compound; functional; remark; adsorption energy from the free atom (negative if bound) [eV]
single O adatom on the adsorbate-free W-terminated WC(0001) face; rev-vdW-DF2; not checked against measurements; -7.887
a single Pb adatom on Au(111); GGA-PBEsol; the same calculation in r2SCAN+rVV10 missed its lab check on metal adatoms; -3.671
a single Si adatom on Ir(100); r2SCAN+rVV10; not checked against measurements; -7.297
one adsorbed Re atom on an Rh(100) substrate; RPBE; "the same calculation in r2SCAN+rVV10 missed its lab check on metal adatoms; the adatom is metastable, as it's lower once it enters or rearranges the surface"; -5.551
single Co atom adsorbed on a pseudomorphic Rh bilayer on Ru(0001); GGA-PBEsol; "the same calculation in r2SCAN+rVV10 missed its lab check on metal adatoms; the added element's arrangement is assumed"; -4.666
one adsorbed Zn atom on an Ag(111) substrate; RPBE; the same calculation in r2SCAN+rVV10 missed its lab check on metal adatoms; -0.347
isolated Ti adatom on monolayer WS2 under 3% biaxial tensile strain; HSE06+D3(BJ)//r2SCAN+rVV10; the same calculation in r2SCAN+rVV10 missed its lab check on metal adatoms; -2.068
lone Al adatom on an octahedrally coordinated (1T) HfS2 monolayer; rev-vdW-DF2; the same calculation in r2SCAN+rVV10 missed its lab check on metal adatoms; -2.537
lone Al adatom on an octahedrally coordinated (1T) PtS2 monolayer; rev-vdW-DF2; "the same calculation in r2SCAN+rVV10 missed its lab check on metal adatoms; the adatom is metastable, as it's lower once it enters or rearranges the surface"; -2.104
isolated Nb adatom on θ-TaN (0001) whose next N sites are all taken by NH; r2SCAN+rVV10; "this method missed its lab check on metal adatoms; the adatom is metastable, as it's lower once it enters or rearranges the surface; it has partly or wholly broken a bond of the surface; the program warned about an electronic state; the slab's magnetism may be an artefact; an idealized termination"; -6.817
single W adatom on Cu(100) with 0.25 ML Ta substituted into the top layer; GGA-PBEsol; "the same calculation in r2SCAN+rVV10 missed its lab check on metal adatoms; a lower site may have been missed; the adatom is metastable, as it's lower once it enters or rearranges the surface; the adatom is partly embedded, or the surface buckles under it; the added element's arrangement is assumed"; -6.913
a single W adatom on W(110) with Ir in a quarter of its top layer; GGA-PBEsol; "the same calculation in r2SCAN+rVV10 missed its lab check on metal adatoms; the added element's arrangement is assumed"; -7.867
one adsorbed O atom on an Pt(100) substrate; RPBE; not checked against measurements; -3.927
single Ta adatom on monolayer h-BN under 3% of biaxial tension; rev-vdW-DF2; the same calculation in r2SCAN+rVV10 missed its lab check on metal adatoms; -0.933
a single Cu adatom on Al(111) with Zn in a quarter of its top layer; GGA-PBEsol; "the same calculation in r2SCAN+rVV10 missed its lab check on metal adatoms; the added element's arrangement is assumed"; -3.193
one adsorbed Y atom on an Pd(111) substrate; RPBE; "the same calculation in r2SCAN+rVV10 missed its lab check on metal adatoms; the slab's magnetism may be an artefact"; -5.945
individual indium atom on otherwise adsorbate-free silicon (100) with rows of buckled dimers forming a p(2×2) structure; rev-vdW-DF2; the same calculation in r2SCAN+rVV10 missed its lab check on metal adatoms; -2.584
Au₁ on bare wurtzite ZnO(10-10); rev-vdW-DF2; the same calculation in r2SCAN+rVV10 missed its lab check on metal adatoms; -1.474
one adsorbed Pt atom on an Mg(0001) substrate; RPBE; "the same calculation in r2SCAN+rVV10 missed its lab check on metal adatoms; the adatom is metastable, as it's lower once it enters or rearranges the surface"; -5.130
one adsorbed Nb atom on an Fe(100) substrate; RPBE; "the same calculation in r2SCAN+rVV10 missed its lab check on metal adatoms; functionals disagree on its spin"; -5.537
isolated Ru adatom on monolayer WSe2 under 1.5% biaxial tensile strain; HSE06+D3(BJ)//r2SCAN+rVV10; the same calculation in r2SCAN+rVV10 missed its lab check on metal adatoms; -2.248
isolated Na adatom on the bare Si–O–Si-reconstructed α-quartz SiO2(0001) slab; rev-vdW-DF2; the same calculation in r2SCAN+rVV10 missed its lab check on metal adatoms; -0.274
adsorbed Au monomer on Mo(110) stretched biaxially by 3%; GGA-PBEsol; the same calculation in r2SCAN+rVV10 missed its lab check on metal adatoms; -4.127
lone Sb adatom on an octahedrally coordinated (1T) SnS2 monolayer; r2SCAN+rVV10; "not checked against measurements; may depend on the cell and k-mesh"; -0.796
a single Re adatom on bare MgO(100); GGA-PBEsol; the same calculation in r2SCAN+rVV10 missed its lab check on metal adatoms; -1.241
one adsorbed Ti atom on an Re(0001) substrate; GGA-PBEsol; the same calculation in r2SCAN+rVV10 missed its lab check on metal adatoms; -6.070
a single Mn adatom on Ta(110) under 3% of biaxial tension; RPBE; the same calculation in r2SCAN+rVV10 missed its lab check on metal adatoms; -3.005
a single Fe adatom on bare CoSi2(111), ending in a Si-Co-Si trilayer; r2SCAN+rVV10; this method missed its lab check on metal adatoms; -5.553
a single Ti adatom on bare anatase TiO2(101); rev-vdW-DF2; "the same calculation in r2SCAN+rVV10 missed its lab check on metal adatoms; the adatom is metastable, as it's lower once it enters or rearranges the surface"; -5.876
isolated Sb adatom on the bare TaC(100) surface; rev-vdW-DF2; not checked against measurements; -3.347
a single Bi adatom on monolayer MoSe2; r2SCAN+rVV10; this method missed its lab check on metal adatoms; -0.331
single N adatom on clean α-Al2O3(0001); GGA-PBEsol; not checked against measurements; -1.437